First-principles data

1. Sn2SeTe (P4/nmm): DFT (r2SCAN) volume 29.9 Å³ per atom
2. Na2Pb2S3 (C2/m): DFT (PBEsol) volume 28.3 Å³ per atom